Computed values

r2SCAN gives TiBeP (P4/nmm, #129) a shear modulus of elasticity of 75 GPa and an elastic modulus (E) of 191 GPa.
r²SCAN+rVV10 predicts that ThSe2 (P-62m) has a shear modulus of elasticity of 38 GPa and an elastic modulus (E) of 100 GPa.
PBE gives HgMnO$_{3}$ (R-3c, #167) a shear modulus of elasticity of 79 GPa and an elastic modulus (E) of 207 GPa.
r2SCAN predicts that NaAgTa$_{2}$O$_{6}$ (R-3, #148) has a shear modulus of elasticity of 23.3 GPa and an elastic modulus (E) of 65 GPa.
r2SCAN gives Cr2NiB2 (Immm) a shear modulus of elasticity of 175.5 GPa and an elastic modulus (E) of 414 GPa.
r2SCAN predicts that YCo$_{3}$B$_{2}$ (P6/mmm, #191) (treated as non-magnetic) has a shear modulus of elasticity of 134 GPa and an elastic modulus (E) of 335 GPa.
r²SCAN+rVV10 predicts that AgZnI$_{3}$ (Cm, #8) has a shear modulus of elasticity of 8 GPa and an elastic modulus (E) of 21 GPa.
r2SCAN predicts that LuCuSi (P-6m2, #187) has a shear modulus of elasticity of 62 GPa and an elastic modulus (E) of 154 GPa.
r2SCAN predicts that Li$_{2}$ZrSb$_{2}$ (P-3m1, #164) has a shear modulus of elasticity of 29 GPa and an elastic modulus (E) of 73 GPa.
r2SCAN gives RhPtBi$_{3}$Sb (C2/m, #12) (treated as non-magnetic) a shear modulus of elasticity of 13 GPa and an elastic modulus (E) of 35 GPa.
PBE gives perovskite KVF3 (Pm-3m) a shear modulus of elasticity of 32 GPa and an elastic modulus (E) of 82 GPa.
r2SCAN gives LaRh3Ga2 (P6/mmm) a shear modulus of elasticity of 76 GPa and an elastic modulus (E) of 196 GPa.
r²SCAN+rVV10 gives ordered InTe$_{0.5}$S$_{0.5}$ (Pmn2$_{1}$, #31) a shear modulus of elasticity of 17.8 GPa and an elastic modulus (E) of 44.2 GPa.
r2SCAN predicts that AuNbS$_{2}$ (P-6m2, #187) has a shear modulus of elasticity of 49 GPa and an elastic modulus (E) of 128 GPa.
r2SCAN predicts that CsTiF$_{5}$ (C2/m, #12) has a shear modulus of elasticity of 14 GPa and an elastic modulus (E) of 34 GPa.
r2SCAN predicts that ScTiBN (Cmcm, #63) has a shear modulus of elasticity of 173 GPa and an elastic modulus (E) of 407 GPa.
r2SCAN gives CaRu$_{4}$Ge$_{4}$Sb$_{2}$ (I-42m, #121) (treated as non-magnetic) a shear modulus of elasticity of 86.5 GPa and an elastic modulus (E) of 216 GPa.
r2SCAN predicts that ThCu$_{2}$Sn$_{2}$ (P4/nmm, #129) has a shear modulus of elasticity of 31 GPa and an elastic modulus (E) of 84 GPa.
r2SCAN predicts that KLaTa$_{2}$O$_{7}$ (Amm2, #38) has a shear modulus of elasticity of 41 GPa and an elastic modulus (E) of 105 GPa.
r2SCAN predicts that YMg2F7 (P-31m) has a shear modulus of elasticity of 46 GPa and an elastic modulus (E) of 121 GPa.
r2SCAN gives Rb$_{2}$BiAuO$_{4}$ (P-1, #2) a shear modulus of elasticity of 13 GPa and an elastic modulus (E) of 33 GPa.
PBE gives Ni$_{6}$Ga$_{2}$Si (P-62m, #189) a shear modulus of elasticity of 61.7 GPa and an elastic modulus (E) of 165 GPa.
r2SCAN predicts that Mn5NiRhPd (Immm) has a shear modulus of elasticity of 38 GPa and an elastic modulus (E) of 105 GPa.
r2SCAN predicts that ordered Cs$_{0.5}$Na$_{0.5}$BeF$_{3}$ (I4/mmm, #139) has a shear modulus of elasticity of 14.6 GPa and an elastic modulus (E) of 37.6 GPa.